Simulation summary

| formula | system | method | new fluorine–hafnium bond length in the product [Å] | new boron–oxygen bond length in the product [Å] |
|---|---|---|---|---|
| adsorbate-free m-HfO2(-111) | ligand transfer O* + BF3 → O-BF2* + F*, which hands F to a top Hf atom (originally bonded to 6 O), periodic surface cell, 1.31 nm² in area | r2SCAN+rVV10 | 1.94 | 1.33 |